{"compound": "[As(H₂PO₄)₂(OH)₄]⁻(aq)", "system": "octahedral, singlet, ligand bound by 2 phosphoryl O, protonated at phosphoryl O ×4; ligand, in any protonation state: phosphate", "method": "ωB97M-V/SMD//B3LYP-D4 with no outer waters", "As IAO atomic charge [e]": 2.11, "mean q_IAO per H₂PO₄ ligand [e]": -0.69, "average IAO charge per hydroxide ligand [e]": -0.43, "most positive H atomic charge (IAO) [e]": 0.443}